First-principles data

Mo4S2AsTe5 [P3m1], far pair / DFT (r2SCAN) (remark: doubtful: it includes the strain energy of another functional's geometry) / defect–defect interaction energy (negative if attractive) 0.344 eV